{"compound": "Cl diffusion along the Σ5 (001) twist grain boundary in fcc Cu", "method": "DFT-r2SCAN", "remark": "this method missed its lab check; may depend on the cell's width", "Em(Cl_i) along [310], interstitial or interstitialcy [eV]": 0.46, "Em(Cl_i) along [-130], interstitial or interstitialcy [eV]": 0.46}